Computed values

At the DFT (r2SCAN) level, Rb4Nd3ErO8 (R-3m) shows a nearest neighbours (Er–O) of 2.32 Å, a nearest neighbours (Nd–O) of 2.40 Å and a nearest neighbours (Rb–O) of 2.93 Å.
At the DFT (r2SCAN) level, Ca1 Rh3 Zr2 (P4/mmm) shows a nearest neighbours (Zr–Rh) of 2.71 Å and a nearest neighbours (Ca–Rh) of 3.14 Å.
According to DFT (r2SCAN), Ag5 La4 Pt2 (P2/m) has a nearest neighbours (Ag–Ag) of 2.82 Å, a nearest neighbours (Pt–Ag) of 2.85 Å and a nearest neighbours (La–Pt) of 2.90 Å.
According to DFT (r2SCAN), Al1 Eu1 O5 Ta1 (C2/c) has a nearest neighbours (Al–O) of 1.76 Å, a nearest neighbours (Ta–O) of 1.95 Å and a nearest neighbours (Eu–O) of 2.42 Å.
At the r2SCAN+rVV10 level, C16H18Br2N2NiO2S4 (P-1) shows a nearest neighbours (N–Ni) of 2.08 Å.
At the r2SCAN+rVV10 level, Lu2O2ICl (C2/m) shows a nearest neighbours (Lu–O) of 2.18 Å, a nearest neighbours (Lu–Cl) of 2.63 Å and a nearest neighbours (Lu–I) of 3.30 Å.
At the DFT (r2SCAN) level, Sc2NiSn (P21/m) shows a nearest neighbours (Sc–Ni) of 2.72 Å and a nearest neighbours (Ni–Sn) of 2.73 Å.
At the r2SCAN+U level, YCu3Ti4O12 (Im-3) shows a nearest neighbours (Ti–O) of 1.96 Å, a nearest neighbours (Cu–O) of 2.00 Å and a nearest neighbours (Y–O) of 2.56 Å.